Cu adatom (single) on Cu(111), top layer Cu_3Mg in composition / r2SCAN+rVV10 (remark: the added element's arrangement is assumed) / d(ad–Cu), shortest, most stable site: 2.35 angstrom / vertical distance above the outermost atom of the clean surface, at the minimum-energy site: 1.11 angstrom / Bader charge at the most stable site: -0.33 e / adatom local spin magnetic moment, magnitude, by Hirshfeld analysis at the energetically most favorable site: 0.00 μB